Computed values

rev-vdW-DF2 gives isolated palladium adatom on an unsupported 2H-MoS2 monolayer (remark: not checked against measurements) a formation energy of the neutral defect relative to bulk fcc Pd of 1.68 eV. rev-vdW-DF2 gives Ir on W's site in free-standing monolayer 2H-WS2 (remark: not checked against measurements) a neutral formation energy relative to fcc Ir and bcc W of 4.15 eV. rev-vdW-DF2 predicts that 2H-MoSe2 (monolayer, free-standing), defect: CH_Se (remark: a carrier spreads over the cell; a lower bound, as the guest's own compounds aren't counted; not checked against measurements) has a ΔHf of the neutral defect, Mo-rich, C referenced to graphite and H to H2 gas of 1.35 eV and a ΔHf of the neutral defect, Se-rich, C referenced to graphite and H to H2 gas of 2.27 eV. rev-vdW-DF2 gives Ti on W's site beside O on Se's site in free-standing monolayer 2H-WSe2 (remark: a lower bound, as the guest's own compounds aren't counted; not checked against measurements) a W-rich formation energy of the neutral defect, with Ti and O chemical potentials set by hcp Ti and gaseous O2 of -3.61 eV and a Se-rich formation energy of the neutral defect, with Ti and O chemical potentials set by hcp Ti and gaseous O2 of -4.35 eV.